First-principles data

MACE-MPA-0 (machine-learned potential) predicts that CuIn2Te4 (#82) ((100) in-plane biaxial strain of +1%) has an atomic volume of 34.0 Å3/atom.
MACE-MPA-0 (machine-learned potential) predicts that Ag2In2TeSe3 (#42) has an incompressibility of 39 GPa.
PBE+U predicts that Li2Mn3GaO6 (#5) has an a of 5.396 Å, a cell parameter along the b axis of 8.994 Å, a lattice constant c of 10.08 Å and an angle β between the conventional lattice vectors a and c of 97.40 °.
LDA predicts that rock salt scandium(III) nitride (#225) (using the HfN cell parameters) has an average DOS within approximately ±0.2 eV of the Fermi level of 0.032 states/eV per atom.